* SrZn11 [I41/amd], Au atom occupying a Zn lattice site (AuZn) (site 1 of 3), 1 of 22 replaced: PET-OMat-S (machine-learned potential) substitution energy -0.57 eV
* L12 Pt3In, Ag atom occupying a Pt lattice site (AgPt), 1 of 24 replaced: hybrid DFT (HSE06) substitution energy 0.48 eV
* MgLa2Zn4In3 [C222], Hg substituting for In (4-fold site), 1 in 9: hybrid DFT (HSE06) substitution energy 0.30 eV
* Sr2Au4InSn3 [P-4m2], Al atom occupying an In lattice site (AlIn), 1 of 4 replaced: BEEF-vdW (remark: doubtful: it includes the strain energy of another functional's geometry) substitution energy -0.11 eV
* MoPt3 [P4/mmm], Re substituting for Mo, 1 in 9: hybrid DFT (HSE06) (remark: doubtful) substitution energy 0.34 eV
* AgAl6 [R-3m], Pb substituting for Ag, 1 in 4: PET-OMat-S (machine-learned potential) substitution energy 1.42 eV
* Rb2Ag2SeTe [P-6m2], Pb atom occupying an Ag lattice site (PbAg) (next to 3 Te), 1 of 8 replaced: TM (remark: doubtful: it includes the strain energy of another functional's geometry) substitution energy 1.28 eV
* BSeS [P-1], As atom occupying a Se lattice site (AsSe), 1 of 12 replaced: HSE06+D3(BJ) substitution energy 1.16 eV